{"formula": "Hf2ZrS6", "case": "antimony substituting for sulfur (next to 3 Hf) in a sheet, 1 in 18", "xc": "GGA-PBEsol", "calculated largest gap near E_F [eV]": 0.410, "calculated HOMO-LUMO gap [eV]": 0.000}